Relaxed structures from a DFT study of C on Sb's site at the Ga core of the 90° Shockley partial in GaSb (F-43m)

They can include metastable forms and reference structures, such as a clean host or a free molecule. Learned potentials proposed many of the starting structures, and made any amorphous part.

The defect in the dipole's cell (CGa288Sb287, charge +1), relaxed in r2SCAN:
576
Lattice="21.2393 -21.3152 0.0118 23.7565 21.3152 -0.032 0 0 17.3492" pbc="T T T"
Sb 22.126 -18.201 0.014
Ga 24.609 -17.307 0.015
Sb 16.97 -14.631 0.011
Sb 24.487 -14.649 0.01
Ga 19.479 -13.739 0.014
Ga 26.956 -13.72 0.005
Sb 11.879 -11.089 0.02
Sb 19.438 -11.073 0.008
Sb 26.919 -11.077 0.002
Ga 21.95 -10.2 0.006
Sb 29.426 -7.569 -0.004
Sb 21.981 -7.538 0.004
Ga 24.49 -6.654 0.002
Ga 31.921 -6.718 0.017
Ga 9.309 -6.612 0.014
Sb 31.966 -4.064 0.016
Sb 24.608 -3.992 0
Sb 9.221 -3.944 0.016
Ga 4.148 -3.107 0.018
Ga 19.657 -3.084 -0.004
Ga 27.119 -3.101 -0.007
Sb 19.993 -0.44 -0.006
Ga 1.235 0.454 0.032
Sb 22.821 3.103 -0.005
Sb 38.348 3.064 0.005
C 15.467 3.257 0.028
Ga 17.4 3.843 0.012
Ga 25.35 4.008 -0.006
Ga 40.845 4.022 -0.01
Sb 17.988 6.527 0.013
Sb 33.093 6.606 0.023
Sb 25.489 6.665 -0.002
Ga 20.466 7.482 -0.001
Ga 28.013 7.544 0.001
Ga 35.623 7.529 -0.006
Sb 13.129 10.176 -0.012
Sb 20.541 10.153 0.003
Sb 28.06 10.21 -0.002
Ga 15.613 11.039 0.025
Ga 23.03 11.074 -0.007
Ga 30.578 11.1 0.011
Sb 23.012 13.742 -0.009
Sb 30.559 13.773 -0.005
Ga 18.057 14.569 -0.015
Ga 25.506 14.643 -0.012
Sb 25.406 17.308 -0.018
Ga 20.405 18.182 -0.017
Sb 3.777 -0.447 0.096
Ga 8.65 0.443 0.089
Ga 33.064 3.91 0.068
Sb 15.585 13.678 0.067
Ga 34.465 -3.266 0.188
Ga 15.065 1.252 0.27
Sb 34.985 -0.685 0.696
Ga 12.774 0.784 1.258
Ga 14.511 4.003 1.681
Sb 37.626 -0.661 1.919
Sb 13.236 -3.839 1.997
Sb 11.974 3.236 1.981
Sb 30.63 -11.106 2.148
Ga 13.175 -6.531 2.094
Ga 15.84 -2.933 2.091
Sb 31.102 -0.506 2.12
Sb 23.72 -0.441 2.144
Sb 16.362 -0.287 2.129
Ga 26.27 0.457 2.089
Ga 42.516 0.474 2.14
Sb 19 3.113 2.083
Sb 26.614 3.105 2.148
Ga 21.527 3.994 2.118
Ga 7.048 4.056 2.127
Sb 14.396 6.643 2.114
Ga 9.427 7.579 2.096
Ga 16.848 7.553 2.146
Ga 24.124 18.194 2.148
Sb 18.389 -18.189 2.18
Ga 20.882 -17.287 2.184
Sb 20.748 -14.632 2.179
Sb 28.193 -14.621 2.156
Ga 15.653 -13.786 2.18
Ga 23.244 -13.752 2.176
Sb 15.648 -11.094 2.17
Sb 23.198 -11.095 2.171
Ga 33.134 -10.303 2.166
Ga 10.62 -10.154 2.192
Ga 18.17 -10.189 2.179
Ga 25.689 -10.204 2.174
Sb 33.117 -7.675 2.17
Sb 25.713 -7.551 2.17
Sb 10.637 -7.454 2.178
Sb 18.206 -7.511 2.18
Ga 28.208 -6.678 2.163
Ga 20.738 -6.646 2.174
Sb 5.456 -3.967 2.195
Sb 20.862 -3.982 2.178
Sb 28.301 -4.021 2.163
Ga 38.004 -3.277 2.168
Ga 30.797 -3.167 2.188
Ga 23.39 -3.091 2.167
Ga 7.967 -3.022 2.226
Ga 5.09 0.458 2.245
Ga 18.88 0.463 2.202
Sb 4.607 3.103 2.175
Ga 36.931 3.863 2.168
Ga 29.19 3.964 2.16
Sb 21.737 6.645 2.161
Sb 29.288 6.64 2.162
Sb 36.881 6.575 2.156
Ga 31.833 7.506 2.204
Ga 24.239 7.551 2.161
Sb 16.856 10.185 2.187
Sb 24.294 10.213 2.164
Sb 31.866 10.204 2.178
Ga 19.33 11.076 2.167
Ga 26.801 11.109 2.163
Sb 19.292 13.726 2.168
Sb 26.785 13.775 2.16
Ga 21.766 14.631 2.16
Ga 29.295 14.681 2.166
Sb 21.653 17.288 2.15
Sb 23.78 20.856 2.158
Ga 35.59 -6.823 2.276
Sb 34.282 3.009 2.291
Sb 35.56 -4.19 2.376
Sb 7.682 -0.358 2.406
Ga 33.545 0.44 2.612
Sb 12.707 -0.319 3.806
Sb 15.414 3.146 4.145
Ga 12.084 -2.919 4.203
Sb 41.229 -0.464 4.246
Ga 29.868 0.438 4.241
Ga 38.653 0.453 4.201
Ga 10.749 4.12 4.195
Sb 24.482 -14.652 4.346
Sb 16.967 -14.643 4.344
Ga 26.964 -13.769 4.34
Ga 19.478 -13.75 4.346
Sb 19.442 -11.085 4.341
Sb 26.906 -11.122 4.339
Ga 29.391 -10.261 4.323
Ga 21.953 -10.209 4.341
Ga 14.391 -10.145 4.328
Sb 29.382 -7.627 4.331
Sb 21.985 -7.549 4.337
Sb 14.411 -7.447 4.298
Ga 31.884 -6.863 4.338
Ga 24.489 -6.656 4.337
Ga 16.946 -6.553 4.33
Sb 31.882 -4.244 4.334
Sb 24.606 -3.999 4.331
Sb 17.026 -3.866 4.321
Ga 19.613 -3.068 4.339
Ga 27.112 -3.111 4.329
Sb 27.378 -0.455 4.299
Ga 1.255 0.463 4.329
Ga 22.523 0.46 4.347
Sb 22.794 3.113 4.293
Sb 38.318 3.099 4.322
Sb 8.265 3.226 4.303
Ga 17.907 3.963 4.318
Ga 25.338 4.002 4.303
Ga 40.844 4.011 4.31
Sb 18.028 6.628 4.327
Sb 10.663 6.741 4.26
Sb 25.498 6.667 4.322
Ga 13.168 7.512 4.289
Ga 20.511 7.523 4.332
Ga 35.623 7.514 4.335
Ga 28.025 7.558 4.323
Sb 13.14 10.157 4.32
Sb 20.56 10.179 4.333
Sb 28.083 10.233 4.326
Ga 23.044 11.088 4.334
Ga 30.606 11.146 4.335
Sb 23.013 13.748 4.33
Sb 30.622 13.838 4.327
Ga 18.056 14.586 4.346
Ga 25.504 14.641 4.326
Sb 25.389 17.3 4.319
Ga 20.41 18.197 4.314
Sb 22.132 -18.198 4.353
Ga 24.613 -17.302 4.354
Sb 11.88 -11.098 4.353
Ga 9.39 -6.488 4.354
Sb 39.218 -4.078 4.362
Sb 9.422 -3.774 4.352
Ga 4.121 -3.115 4.352
Sb 3.765 -0.454 4.352
Sb 19.98 -0.428 4.409
Ga 15.187 0.485 4.357
Sb 30.423 3.058 4.356
Sb 33.086 6.596 4.405
Ga 15.624 11.016 4.364
Sb 15.604 13.647 4.406
Ga 34.29 -3.295 4.543
Ga 33.047 3.897 4.465
Ga 8.8 0.649 4.673
Sb 33.799 -0.701 5.067
Ga 11.094 0.647 5.659
Sb 31.146 -0.681 6.264
Sb 37.665 -0.507 6.433
Ga 42.496 0.459 6.42
Sb 11.841 3.134 6.369
Ga 14.325 3.995 6.408
Sb 18.366 -18.199 6.517
Ga 20.867 -17.3 6.523
Sb 20.738 -14.641 6.521
Sb 28.198 -14.619 6.521
Ga 23.238 -13.765 6.519
Ga 15.699 -13.734 6.511
Sb 15.669 -11.059 6.493
Sb 23.188 -11.107 6.514
Sb 30.637 -11.109 6.491
Ga 33.14 -10.299 6.505
Ga 10.619 -10.161 6.52
Ga 18.186 -10.168 6.501
Ga 25.681 -10.222 6.507
Sb 33.12 -7.663 6.523
Sb 25.695 -7.571 6.508
Sb 10.634 -7.462 6.518
Sb 18.216 -7.498 6.487
Ga 28.191 -6.719 6.505
Ga 20.747 -6.646 6.502
Ga 13.165 -6.53 6.482
Sb 28.251 -4.073 6.506
Sb 5.436 -3.995 6.51
Sb 20.87 -3.989 6.493
Sb 13.215 -3.832 6.46
Ga 30.744 -3.285 6.485
Ga 37.962 -3.175 6.509
Ga 23.397 -3.093 6.498
Ga 7.935 -3.042 6.501
Ga 15.808 -2.979 6.538
Sb 23.741 -0.444 6.504
Ga 26.249 0.479 6.487
Sb 4.625 3.122 6.505
Sb 19.109 3.098 6.501
Sb 26.581 3.124 6.487
Ga 21.617 3.987 6.492
Ga 29.141 4.002 6.487
Ga 37.033 3.991 6.528
Ga 7.089 4.061 6.503
Sb 14.342 6.643 6.483
Sb 21.751 6.649 6.5
Sb 29.27 6.667 6.502
Sb 36.945 6.662 6.502
Ga 16.829 7.512 6.503
Ga 24.252 7.545 6.495
Ga 31.808 7.545 6.539
Ga 9.439 7.572 6.451
Sb 16.848 10.157 6.532
Sb 24.3 10.207 6.499
Sb 31.856 10.228 6.513
Ga 19.329 11.052 6.503
Ga 26.805 11.096 6.497
Sb 19.302 13.7 6.5
Sb 26.779 13.761 6.493
Ga 21.766 14.641 6.496
Ga 29.285 14.657 6.49
Sb 21.658 17.302 6.488
Ga 24.132 18.208 6.488
Sb 23.805 20.873 6.466
Ga 35.6 -6.815 6.58
Sb 35.568 -4.182 6.649
Sb 7.35 -0.426 6.613
Ga 4.869 0.46 6.555
Ga 18.676 0.458 6.572
Sb 34.511 3.06 6.637
Sb 16.074 -0.32 6.708
Ga 35.237 0.486 6.946
Sb 11.083 -0.401 8.189
Ga 11.727 -2.995 8.546
Ga 30.127 0.447 8.542
Sb 14.439 -7.495 8.632
Sb 27.541 -0.454 8.591
Sb 41.389 -0.466 8.627
Ga 38.903 0.434 8.553
Sb 30.445 3.092 8.635
Ga 10.716 4.076 8.566
Sb 10.656 6.704 8.617
Sb 22.144 -18.198 8.69
Ga 24.633 -17.307 8.692
Sb 24.496 -14.65 8.687
Sb 16.97 -14.63 8.685
Ga 19.477 -13.732 8.688
Ga 26.968 -13.726 8.681
Sb 11.876 -11.089 8.694
Sb 19.433 -11.064 8.681
Sb 26.926 -11.083 8.678
Ga 14.398 -10.177 8.665
Ga 21.949 -10.198 8.681
Ga 29.423 -10.222 8.665
Sb 29.43 -7.576 8.674
Sb 21.977 -7.537 8.679
Ga 24.487 -6.651 8.676
Ga 31.931 -6.741 8.693
Ga 9.308 -6.612 8.688
Ga 16.976 -6.622 8.669
Sb 31.971 -4.081 8.692
Sb 39.208 -4.106 8.654
Sb 17.096 -3.957 8.661
Sb 24.602 -3.988 8.674
Sb 9.222 -3.944 8.688
Ga 4.156 -3.098 8.692
Ga 19.651 -3.099 8.67
Ga 27.114 -3.097 8.667
Sb 20.007 -0.453 8.667
Ga 1.24 0.456 8.709
Ga 22.518 0.461 8.653
Sb 8.289 3.112 8.663
Sb 22.838 3.108 8.67
Sb 38.348 3.063 8.68
Sb 15.509 3.247 8.685
Ga 33.054 3.91 8.742
Ga 25.361 4.01 8.668
Ga 40.845 4.023 8.665
Ga 17.988 4.052 8.674
Sb 33.088 6.606 8.697
Sb 18.068 6.686 8.683
Sb 25.492 6.669 8.673
Ga 13.146 7.53 8.657
Ga 28.014 7.547 8.676
Ga 35.62 7.529 8.668
Ga 20.55 7.561 8.673
Sb 13.133 10.16 8.664
Sb 20.577 10.21 8.678
Sb 28.062 10.213 8.673
Ga 15.617 11.029 8.702
Ga 23.062 11.108 8.668
Ga 30.579 11.101 8.686
Sb 15.586 13.669 8.742
Sb 23.026 13.766 8.665
Sb 30.559 13.774 8.669
Ga 18.057 14.566 8.661
Ga 25.52 14.658 8.663
Sb 25.414 17.319 8.656
Ga 20.404 18.181 8.659
Sb 3.784 -0.44 8.774
Ga 8.615 0.436 8.753
Ga 34.465 -3.271 8.863
Ga 14.958 0.684 8.983
Sb 34.984 -0.688 9.371
Ga 12.677 0.651 10.011
Sb 37.625 -0.664 10.594
Sb 13.23 -3.844 10.678
Sb 11.894 3.139 10.717
Sb 28.202 -14.626 10.837
Ga 23.247 -13.753 10.85
Sb 15.645 -11.091 10.844
Sb 23.198 -11.095 10.844
Sb 30.638 -11.119 10.831
Ga 25.691 -10.205 10.846
Sb 25.712 -7.551 10.842
Ga 28.208 -6.677 10.836
Ga 13.171 -6.536 10.768
Sb 28.299 -4.019 10.834
Ga 38.004 -3.281 10.844
Ga 23.384 -3.087 10.842
Ga 15.854 -3.017 10.815
Sb 31.1 -0.508 10.79
Sb 23.72 -0.437 10.823
Ga 26.269 0.461 10.765
Ga 42.518 0.474 10.815
Sb 26.599 3.11 10.839
Ga 36.928 3.863 10.84
Ga 21.626 4.001 10.846
Ga 29.178 3.965 10.841
Ga 7.082 4.052 10.823
Sb 29.284 6.641 10.839
Sb 36.88 6.575 10.83
Sb 21.755 6.657 10.846
Ga 9.439 7.564 10.794
Ga 24.253 7.559 10.843
Sb 24.303 10.221 10.841
Ga 19.332 11.078 10.848
Ga 26.808 11.115 10.84
Sb 19.292 13.728 10.845
Sb 26.79 13.781 10.836
Ga 21.767 14.633 10.836
Ga 29.299 14.685 10.841
Sb 21.655 17.29 10.826
Ga 24.126 18.196 10.823
Sb 23.784 20.857 10.835
Sb 18.393 -18.188 10.852
Ga 20.886 -17.286 10.854
Sb 20.749 -14.63 10.851
Ga 15.652 -13.783 10.853
Ga 33.147 -10.333 10.86
Ga 10.618 -10.157 10.867
Ga 18.167 -10.183 10.857
Sb 33.123 -7.698 10.851
Sb 10.634 -7.458 10.853
Sb 18.2 -7.503 10.864
Ga 20.734 -6.647 10.85
Sb 5.462 -3.963 10.869
Sb 20.856 -3.983 10.857
Ga 30.797 -3.17 10.857
Ga 7.973 -3.018 10.902
Sb 16.408 -0.399 10.904
Ga 5.1 0.46 10.927
Ga 18.905 0.453 10.869
Sb 4.632 3.107 10.858
Sb 19.133 3.107 10.851
Ga 14.308 4.122 10.892
Sb 14.36 6.736 10.861
Ga 16.856 7.542 10.863
Ga 31.83 7.505 10.88
Sb 16.856 10.179 10.869
Sb 31.864 10.203 10.853
Ga 35.592 -6.83 10.952
Sb 34.278 3.009 10.963
Sb 35.56 -4.196 11.05
Sb 7.693 -0.354 11.093
Ga 33.543 0.44 11.285
Sb 12.7 -0.366 12.553
Ga 12.078 -2.958 12.9
Sb 41.228 -0.465 12.919
Ga 29.868 0.438 12.913
Ga 38.652 0.453 12.873
Sb 22.133 -18.198 13.025
Ga 24.614 -17.304 13.028
Sb 24.483 -14.653 13.02
Sb 16.966 -14.642 13.016
Ga 26.965 -13.77 13.017
Ga 19.478 -13.75 13.017
Sb 11.879 -11.099 13.028
Sb 19.441 -11.085 13.015
Sb 26.906 -11.123 13.012
Ga 29.39 -10.26 12.997
Ga 21.952 -10.209 13.013
Ga 14.39 -10.145 13.003
Sb 29.381 -7.626 13.003
Sb 21.984 -7.548 13.011
Sb 14.409 -7.448 12.976
Ga 31.884 -6.863 13.008
Ga 24.488 -6.656 13.008
Ga 16.946 -6.562 13.033
Ga 9.388 -6.496 13.031
Sb 31.881 -4.243 13.004
Sb 39.218 -4.08 13.038
Sb 24.606 -3.999 13.003
Sb 9.417 -3.784 13.032
Ga 4.123 -3.115 13.026
Ga 19.612 -3.069 13.023
Ga 27.111 -3.109 13.001
Sb 3.774 -0.453 13.033
Sb 27.377 -0.454 12.973
Ga 1.26 0.463 13.006
Ga 22.527 0.46 13.03
Sb 22.792 3.114 13.046
Sb 30.422 3.058 13.03
Sb 38.318 3.099 12.993
Sb 8.275 3.229 13.029
Ga 17.906 3.958 13.021
Ga 25.336 4.002 13.015
Ga 40.843 4.011 12.98
Ga 10.778 4.076 12.967
Sb 18.024 6.623 13.039
Sb 10.675 6.709 12.956
Sb 25.498 6.667 13.008
Ga 20.507 7.521 13.013
Ga 35.623 7.513 13.01
Ga 28.024 7.557 13.004
Sb 13.138 10.153 13.045
Sb 20.558 10.177 13.012
Sb 28.082 10.232 13.004
Ga 15.623 11.01 13.05
Ga 23.043 11.087 13.01
Ga 30.605 11.144 13.012
Sb 23.013 13.747 13.006
Sb 30.621 13.835 13.003
Ga 18.055 14.583 13.025
Ga 25.504 14.641 13.001
Sb 25.39 17.301 12.993
Ga 20.41 18.196 12.989
Sb 17.027 -3.877 13.057
Sb 19.986 -0.427 13.092
Ga 15.189 0.464 13.069
Sb 15.412 3.134 13.129
Ga 33.046 3.897 13.139
Sb 33.086 6.595 13.079
Ga 13.168 7.507 13.073
Sb 15.603 13.642 13.084
Ga 34.29 -3.295 13.215
Ga 8.822 0.654 13.366
Sb 33.799 -0.7 13.739
Ga 11.107 0.662 14.385
Sb 31.146 -0.679 14.935
Sb 37.666 -0.505 15.107
Ga 42.494 0.459 15.092
Sb 11.97 3.114 15.125
Ga 9.436 7.572 15.129
Sb 23.803 20.87 15.138
Sb 18.362 -18.2 15.188
Ga 20.862 -17.301 15.193
Sb 20.735 -14.642 15.192
Sb 28.193 -14.615 15.202
Ga 23.235 -13.765 15.191
Ga 15.7 -13.735 15.185
Sb 15.67 -11.061 15.168
Sb 23.186 -11.107 15.186
Sb 30.632 -11.106 15.164
Ga 33.125 -10.27 15.197
Ga 10.621 -10.161 15.197
Ga 18.189 -10.178 15.181
Ga 25.678 -10.221 15.178
Sb 25.694 -7.57 15.179
Sb 33.113 -7.64 15.203
Sb 10.637 -7.463 15.196
Sb 18.223 -7.51 15.175
Ga 28.189 -6.717 15.175
Ga 20.75 -6.646 15.178
Ga 13.171 -6.533 15.165
Sb 28.251 -4.072 15.176
Sb 5.434 -3.998 15.185
Sb 20.875 -3.988 15.173
Sb 13.219 -3.837 15.156
Ga 30.742 -3.282 15.154
Ga 37.962 -3.173 15.183
Ga 23.403 -3.097 15.174
Ga 7.934 -3.046 15.181
Sb 23.743 -0.449 15.185
Ga 4.883 0.455 15.238
Ga 18.663 0.472 15.236
Ga 26.25 0.475 15.165
Sb 4.607 3.116 15.186
Sb 26.595 3.12 15.177
Ga 21.515 3.982 15.222
Ga 29.151 4.001 15.169
Ga 37.036 3.991 15.201
Ga 7.06 4.064 15.197
Sb 14.364 6.526 15.233
Sb 21.731 6.638 15.185
Sb 29.273 6.666 15.179
Sb 36.946 6.662 15.177
Ga 16.808 7.501 15.223
Ga 24.237 7.536 15.176
Ga 31.811 7.545 15.215
Sb 16.843 10.146 15.214
Sb 24.291 10.199 15.176
Sb 31.858 10.228 15.189
Ga 19.322 11.042 15.183
Ga 26.798 11.091 15.174
Sb 19.299 13.693 15.178
Sb 26.775 13.757 15.168
Ga 21.763 14.636 15.172
Ga 29.282 14.654 15.166
Sb 21.657 17.299 15.163
Ga 24.13 18.205 15.162
Ga 35.598 -6.81 15.254
Sb 35.567 -4.177 15.323
Ga 15.794 -2.916 15.263
Sb 7.37 -0.426 15.302
Sb 18.968 3.116 15.275
Sb 34.514 3.061 15.309
Sb 16.061 -0.232 15.448
Ga 35.237 0.487 15.618
Ga 14.556 3.83 15.633
Sb 11.132 -0.391 16.892
Ga 11.725 -2.994 17.233
Ga 30.131 0.445 17.217
Ga 38.903 0.435 17.227
Ga 10.698 4.082 17.217
Ga 14.402 -10.18 17.342
Ga 29.414 -10.215 17.334
Sb 14.443 -7.498 17.312
Ga 16.976 -6.616 17.346
Sb 39.208 -4.103 17.329
Sb 17.105 -3.948 17.339
Sb 27.545 -0.459 17.266
Sb 41.388 -0.465 17.3
Ga 22.506 0.455 17.328
Sb 8.278 3.113 17.339
Sb 30.46 3.089 17.31
Sb 10.664 6.715 17.286
Ga 13.161 7.549 17.328
